Simulation summary

Within r²SCAN, GaCu2TeSe2 (Cc) is found to have a closest Cu–Se contact distance of 2.37 Å, a closest Ga–Se contact distance of 2.42 Å and a closest Cu–Te contact distance of 2.52 Å.
Within r²SCAN, PdCdCs2F6 (I4/mmm) is found to have a closest Pd–F contact distance of 1.99 Å, a closest Cd–F contact distance of 2.10 Å and a closest Cs–F contact distance of 3.06 Å.
Sn2NaKF6 (R3) was studied in r²SCAN, where its closest Sn–F contact distance equals 2.06 Å, its closest Na–F contact distance equals 2.37 Å and its closest K–F contact distance equals 2.53 Å.
CoCuAg2F6 (P21/c) was studied in r²SCAN+U, where its closest Cu–F contact distance equals 1.89 Å, its closest Co–F contact distance equals 2.01 Å and its closest Ag–F contact distance equals 2.40 Å.
AuAgSrBa (F-43m) was studied in r²SCAN, where its closest Ba–Au contact distance equals 3.42 Å and its closest Sr–Ag contact distance equals 3.42 Å.
Within r²SCAN+rVV10, K2CuAuI6 (I4/mmm) is found to have a closest Cu–I contact distance of 2.49 Å, a closest Au–I contact distance of 2.68 Å and a closest K–I contact distance of 4.03 Å.
Within r²SCAN+U+rVV10, KIn2TiBr6 (P-1) is found to have a closest Ti–Br contact distance of 2.55 Å, a closest In–Br contact distance of 3.12 Å and a closest K–Br contact distance of 3.19 Å.
Within r²SCAN, Li4SmEr3Se8 (R-3m) is found to have a closest Li–Se contact distance of 2.80 Å, a closest Er–Se contact distance of 2.83 Å and a closest Sm–Se contact distance of 2.89 Å.
In4RhNiEu2 (Amm2) was studied in r²SCAN, where its closest Ni–In contact distance equals 2.69 Å, its closest Rh–In contact distance equals 2.78 Å, its closest Eu–Rh contact distance equals 2.89 Å and its closest Eu–Ni contact distance equals 2.90 Å.
Pt4NiFe (Cmmm) was studied in r²SCAN, where its closest Fe–Pt contact distance equals 2.61 Å and its closest Ni–Pt contact distance equals 2.61 Å.
NaCu2AmF8 (I422) was studied in r²SCAN+U, where its closest Cu–F contact distance equals 1.90 Å, its closest Am–F contact distance equals 2.36 Å and its closest Na–F contact distance equals 2.40 Å.
SnAuGeTe3 (P21/m) was studied in r²SCAN+rVV10, where its closest Au–Te contact distance equals 2.66 Å, its closest Ge–Te contact distance equals 2.88 Å and its closest Sn–Te contact distance equals 3.00 Å.
Within r²SCAN, Zn5Pd6Co (Immm) is found to have a closest Pd–Zn contact distance of 2.60 Å and a closest Co–Pd contact distance of 2.65 Å.
Within r²SCAN+rVV10, Tl2Ce2US6 (C2/m) is found to have a closest U–S contact distance of 2.71 Å, a closest Ce–S contact distance of 2.83 Å and a closest Tl–S contact distance of 3.21 Å.
Within r²SCAN+rVV10, C24H22CuN4O4 (P-1) is found to have a closest H–C contact distance of 1.08 Å, a closest C–O contact distance of 1.27 Å, a closest N–C contact distance of 1.31 Å, a dNN(C–C) of 1.39 Å and a closest Cu–O contact distance of 1.92 Å.
KAmBr3 (Cmcm) was studied in r²SCAN+rVV10, where its closest Am–Br contact distance equals 2.97 Å and its closest K–Br contact distance equals 3.23 Å.